Sc2Co5NiB [I4mm]
functional: r²SCAN
bulk modulus: 172 GPa

MnUO4 [Cmmm]
functional: r²SCAN+U
bulk modulus: 137 GPa